Within r2SCAN, Zr₄Ga₃Ge in Pmm2 is found to have a formation energy of -0.79 eV per atom. Within r2SCAN, Li₃RhB₂C₂ in R-3m is found to have a density of 3.90 g/cm³, a cohesive energy of 5.10 eV/atom and a states at Fermi level of 0.117 per eV per atom. Ga₂Si₂O₇ in C2/m was studied in HSE06, where its theoretical band gap equals 5.74 eV. Within r2SCAN, NbOCl₃·H₂O in P2₁/c (window: 700 1400) is found to have a strongest Raman line between 700 and 1400 cm⁻¹ of 722 cm⁻¹, a scattering efficiency of the strongest Raman line between 700 and 1400 cm⁻¹ of 1582.1 10⁻⁹ per cm and steradian, a scattering efficiency of all the Raman lines between 700 and 1400 cm⁻¹, longitudinal ones aside of 1584.1 10⁻⁹ per cm and steradian, a share of the strongest Raman line between 700 and 1400 cm⁻¹ in the spectrum's area of 53 % and a highest vibration at Γ, without the longitudinal shift of 3632 cm⁻¹. Within a learned potential, at 300 K with vibrations, on a structure that the potential relaxed and DFT didn't, LiCo₂CrO₄ in Cmmm is found to have a volume at 300 K with vibrations by a learned potential of 9.31 Å³ per atom. Within r2SCAN+rVV10, Li4PdBi5 in P4/mmm is found to have a formation energy of -0.35 eV per atom. NbNi₆Te₂ in I4mm was studied in r2SCAN, from the optical spectrum, where its plasma energy of the free electrons equals 3.02 eV. Within PBEsol, BaAg in Cmcm is found to have a resistivity at 300 K of a square wire 8 nm wide of 27.7 μΩ cm. UScC₂ in R-3m was studied in r2SCAN, where its net magnetic moment equals 0.00 μB per atom. Sc2TcAg in P4/mmm was studied in r2SCAN, where its resistivity at 300 K equals 16.6 μΩ cm. Lu2HBr2 in R-3m was studied in r2SCAN+rVV10, for the best-conducting or the mean polarisation, where its energy of the lowest plasmon for the best-conducting or the mean polarisation equals 1.08 eV. LaAcO₂Te in Cmmm was studied in DD-r2SCANH with spin-orbit coupling, where its theoretical band gap equals 3.20 eV. Na₄SrAs₂ in R-3m was studied in r2SCAN+rVV10, where its density equals 3.12 g/cm³ and its cohesive energy equals 2.53 eV/atom. Within r2SCAN, L10 CoNi is found to have a formation energy of -0.01 eV per atom. CaAu₅ in P6/mmm (wavelength: 633, thickness: 10) was studied in PBEsol, where its least plasma energy over polarisations equals 5.03 eV, its ratio of the second-greatest to the greatest of the three principal plasma energies equals 0.66, its reflectance at 633 nm equals 63 %, its plasmonic quality −ε1/ε2 at 633 nm equals 0.66, its lightness L* equals 80 and its redness a* equals 1. K2NiF4-type K₂MgF₄ was studied in r2SCAN, where its volume equals 14.7 Å³ per atom. Within phonons alone in r2SCAN, at 300 K, CaPdCu2Zn2 in Amm2 is found to have a mean free path of electrons at 300 K in r2SCAN of 11.6 nm. HfNbSi in Pnma was studied in PBEsol, where its density equals 9.60 g/cm³ and its states at Fermi level equals 0.57 per eV per atom. Within DD-r2SCANH with spin-orbit coupling, rhombohedral CaUO₄ is found to have a theoretical band gap of 3.91 eV. BaPbZr2O6 in R3 was studied in r2SCAN, where its theoretical band gap equals 4.05 eV. KMg(SO₄)F in P6₃ was studied in r2SCAN, where its volume equals 12.6 Å³ per atom. Within linear response in PBEsol, Nb5W in P-3m1 is found to have an electron-phonon coupling λ of 0.86. Nb₅B₆ in Cmmm was studied in r2SCAN, where its theoretical band gap equals 0.00 eV. Within an independent-particle absorption spectrum (r2SCAN+rVV10, shifted to HSE06's gap), KCuHfSe3 in Cmcm is found to have a birefringence at 589 nm of 0.760, a refractive index at 589 nm of 3.15 and a theoretical height of the onset of absorption above the band gap of 0.08 eV. polar corundum FeGaO₃ was studied in r2SCAN+U, where its formation energy equals -1.91 eV per atom. CsAl(CO3)2 in R-3m was studied in HSE06, where its formation energy equals -1.97 eV per atom. RbF₃ in R-3m was studied in r2SCAN, where its density equals 3.59 g/cm³, its energy above competing phases equals -18 meV/atom and its cohesive energy equals 2.41 eV/atom. Within r2SCAN, HfTiH₃ in Cmme is found to have a density of 8.23 g/cm³, an energy above competing phases of 12 meV/atom, a cohesive energy of 4.11 eV/atom and a states at Fermi level of 0.43 per eV per atom. Within HSE06, AgTaO3 in P4/mbm is found to have a net magnetic moment of 0.00 μB per atom. Within r2SCAN+rVV10, NH4Li2Be2F7 in Pnma is found to have a frequency of ¹⁴N's highest NQR line of 0.166 MHz. TlAuSe in Cmcm was studied in r2SCAN+rVV10, where its theoretical band gap equals 0.64 eV. Within GW (G0W0 from r2SCAN), K2Ca2NF3 in R-3m is found to have a theoretical band gap of 3.39 eV.